Calculated properties

1. Ti7MoCN3 (Cm, monoclinic): BEEF-vdW DOS within ~0.4 eV of EF 0.520 states/eV per atom
2. Fe4Ni3 (P-1, triclinic), neutral vacancy on the nickel sublattice (site 2 of 3), periodic cell with 28 atoms: HSE06 (remark: doubtful: the cells may be in different spin or electronic states, so their differences needn't come from the stated change) DOS within ~0.4 eV of EF 0.340 states/eV per atom, spin polarization near the Fermi level -39.60 %, net spin magnetic moment per cell 56.32 μ_B, largest single-site spin moment (m_max) 3.268 μ_B
3. Ca5InGa2 (I4/mcm), Zn substituting for Ga, 12.5% Zn: HSE06 DOS within ~0.4 eV of EF 0.561 states/eV per atom
4. Ti2W2C3 (R3m), Hf substituting for Ti (3-fold site), 1 in 8: vdW-DF3-opt1 DOS within ~0.4 eV of EF 0.446 states/eV per atom
5. Mg8In (I4/mmm, tetragonal): r²SCAN DOS within ~0.4 eV of EF 0.370 states/eV per atom
6. La6P5S (C2/m), neutral P vacancy (site 3 of 3), 36-atom cell: SG4 DOS within ~0.4 eV of EF 0.351 states/eV per atom
7. Y12Ni6Sn (Im-3, cubic), silver on the nickel site, 1-in-12 replacement: r²SCAN+rVV10 DOS within ~0.4 eV of EF 0.780 states/eV per atom
8. TiNbPd2Si2 (Pmn2_1, orthorhombic), arsenic on the silicon site (next to 2 Nb, 4 Pd and 3 Ti), dopant: As, 12.5%: SCAN (remark: doubtful: the average over energy may be far from the value at the Fermi level itself, and can even change the other way) DOS within ~0.4 eV of EF 0.547 states/eV per atom
9. HfPtPd2 (Cmcm, orthorhombic), neutral platinum on the hafnium site, periodic cell with 32 atoms: MGGAC DOS within ~0.4 eV of EF 0.367 states/eV per atom
10. NiAg11Sn4 (Pmm2): HSE06 DOS within ~0.4 eV of EF 0.275 states/eV per atom
11. BaZn3Al4 (P4/mmm, tetragonal), silicon on the aluminum site, 1-in-16 replacement: HSE06 DOS within ~0.4 eV of EF 0.292 states/eV per atom
12. Ta6Co7 mu phase, zinc on the cobalt site (6-fold site), 1-in-28 replacement: r²SCAN DOS within ~0.4 eV of EF 1.051 states/eV per atom
13. LiBa5Nb4O15 (R-3m), neutral O vacancy (site 1 of 3), 25-atom cell: r²SCAN DOS within ~0.4 eV of EF 0.284 states/eV per atom
14. Zr2AlSi2 (P-1, triclinic): HSE06 DOS within ~0.4 eV of EF 0.374 states/eV per atom
15. La6Pt4NiAuIn6 (P-62m, hexagonal): AM05 DOS within ~0.4 eV of EF 0.658 states/eV per atom
16. CaPtAl3 (Fmm2, orthorhombic): BLYP DOS within ~0.4 eV of EF 0.460 states/eV per atom
17. BaIrSnGe (P4/nmm, tetragonal), platinum on the iridium site, 1-in-8 replacement: r²SCAN DOS within ~0.4 eV of EF 0.440 states/eV per atom
18. CrFe4Ir (F-43m, cubic), neutral oxygen interstitial, periodic cell with 24 atoms: r²SCAN (remark: doubtful: the cells may differ in a second way, such as a distortion that only some of them made, so their differences needn't come from the stated change) DOS within ~0.4 eV of EF 0.870 states/eV per atom, spin polarization near the Fermi level -43.07 %, net spin magnetic moment per cell 29.29 μ_B, largest single-site spin moment (m_max) 2.839 μ_B
19. SrCo2Ga3 (Cmcm, orthorhombic): r²SCAN+rVV10 DOS within ~0.4 eV of EF 0.692 states/eV per atom
20. TiMoN (P4/nmm, tetragonal): LAK DOS within ~0.4 eV of EF 0.521 states/eV per atom
21. CaNbSi2O7 (C2, monoclinic), neutral oxygen interstitial, periodic cell with 33 atoms: HSE06 DOS within ~0.4 eV of EF 0.258 states/eV per atom
22. Ta4V3C7 (R-3m, rhombohedral): rev-vdW-DF2 DOS within ~0.4 eV of EF 0.453 states/eV per atom
23. Sc2Sn3Bi (I4_1/amd, tetragonal): r²SCAN+SOC DOS within ~0.4 eV of EF 0.435 states/eV per atom
24. Zr5Ti2N7 (I4/mmm), Ta substituting for Zr (site 2 of 3), 4% Ta: r²SCAN+SOC DOS within ~0.4 eV of EF 0.390 states/eV per atom
25. Ti4CoCu3 (I4mm, tetragonal), neutral vacancy on the titanium sublattice (site 1 of 3), periodic cell with 32 atoms: HSE06 DOS within ~0.4 eV of EF 0.586 states/eV per atom
26. Y2Fe3Al (P63/mmc): r²SCAN DOS within ~0.4 eV of EF 1.056 states/eV per atom, spin polarization near the Fermi level -44.96 %, largest single-site spin moment (m_max) 2.636 μ_B
27. Cs2PbCrCl6 (I4/m, tetragonal), gold on the lead site, 1-in-4 replacement: r²SCAN DOS within ~0.4 eV of EF 0.128 states/eV per atom, spin polarization near the Fermi level 100 %, net spin magnetic moment per cell 15 μ_B, largest single-site spin moment (m_max) 3.657 μ_B
28. Y4AgIn (P4/mmm), Pt substituting for Ag, 1 in 4: HSE06 DOS within ~0.4 eV of EF 0.946 states/eV per atom
29. SrIr2GaSn (Cmme, orthorhombic), lead on the tin site, 1-in-6 replacement: HSE12 DOS within ~0.4 eV of EF 0.308 states/eV per atom
30. Zr5Zn2Sn (Fmmm, orthorhombic): HSEsol DOS within ~0.4 eV of EF 1.070 states/eV per atom
31. LaCu6Si2 (P4/mmm, tetragonal), neutral vacancy on the copper sublattice (8-fold site), periodic cell with 36 atoms: r²SCAN DOS within ~0.4 eV of EF 0.346 states/eV per atom
32. Nb2NiAl3 (P6_3/mmc, hexagonal), neutral vacancy on the aluminum sublattice, periodic cell with 36 atoms: r²SCAN DOS within ~0.4 eV of EF 0.578 states/eV per atom